Computed values

1. Y₄Ga₄O₁₁ (space group P1, no. 1): r2SCAN+rVV10 bulk modulus 138 GPa
2. La₇Ni₃ (space group P6₃mc, no. 186): PBEsol bulk modulus 45 GPa
3. Nd₃MnBi₅ (space group P6₃/mcm, no. 193): PBEsol bulk modulus 59 GPa
4. FeVMoO7 (space group P-1): r2SCAN+U+rVV10 bulk modulus 49 GPa
5. Ti₃Al₃C (space group Fd3̄m, no. 227): r2SCAN bulk modulus 143 GPa
6. D022 niobium trialuminide (space group I4/mmm, no. 139): r2SCAN+rVV10 bulk modulus 138 GPa
7. zirconium digermanide (ZrGe₂) (space group Cmcm, no. 63): PBEsol bulk modulus 121 GPa
8. skutterudite Sn3Ir2Te3 (space group R-3): r2SCAN+rVV10 bulk modulus 98 GPa
9. lithium antimonate (LiSbO₃) (space group R3c, no. 161): r2SCAN bulk modulus 151 GPa
10. Sc₂BiTe (space group R3̄m, no. 166): r2SCAN bulk modulus 64 GPa
11. V₂F₇ (space group C2/c, no. 15): r2SCAN+U bulk modulus 27 GPa
12. Ca3Ag6Sn5 (space group Immm): r2SCAN+rVV10 bulk modulus 68 GPa
13. columbite-type MgV2O6 (space group Pbcn): r2SCAN bulk modulus 149 GPa
14. KCu₄Se₃ (space group P4/mmm, no. 123): PBEsol bulk modulus 47 GPa
15. KNi₄P₂ (space group Cmmm, no. 65): r2SCAN bulk modulus 65 GPa
16. MgPdAu₄ (space group C2/m, no. 12): r2SCAN bulk modulus 141 GPa
17. GdTiSbO₆ (space group P312, no. 149): r2SCAN+U bulk modulus 158 GPa
18. Bi₂FeTe₄ (space group Pnma, no. 62): r2SCAN bulk modulus 26 GPa
19. Sr6ScAl(BO3)6 (space group R-3): r2SCAN bulk modulus 99 GPa
20. Ti₂Be₂Ga (space group Cmmm, no. 65): r2SCAN bulk modulus 131 GPa
21. SrSm2O4 (space group Fd-3m): r2SCAN bulk modulus 110 GPa
22. Cu2TeBr (space group P4mm): r2SCAN bulk modulus 15 GPa
23. Ta₃Se₂S₄ (space group C2/m, no. 12): r2SCAN+rVV10 bulk modulus 46 GPa
24. Fe₄Ni₅ (space group P4/mmm, no. 123): r2SCAN bulk modulus 200 GPa